First-principles data

Within rev-vdW-DF2, WMo3S8 (space group Pmm2, No. 25) ((010) in-plane biaxial strain of -1%) is found to have a strain energy per atom of 3.195 meV atom⁻¹ and an avg. in-plane stress (+ = tension) of -2.871 GPa.

Within GGA-PBEsol, Mg2ZnO3 (space group C2/m, No. 12) ((001) in-plane biaxial strain of -1%) is found to have a strain energy per atom of 2.146 meV atom⁻¹ and an avg. in-plane stress (+ = tension) of -3.408 GPa.

Within GGA-PBE, Pb4Te3Se (space group Pm-3m, No. 221) (+2% uniaxial deformation along [110]) is found to have a strain energy per atom of 2.019 meV atom⁻¹ and a stress along the uniaxial loading direction (positive for tension) of 0.964 GPa.

Within SevenNet-0 (machine-learned potential), B2 PdMn (space group Pm-3m) (+3% biaxial strain in the (110) plane) is found to have a strain energy per atom of 16.57 meV atom⁻¹ and an avg. in-plane stress (+ = tension) of 5.467 GPa.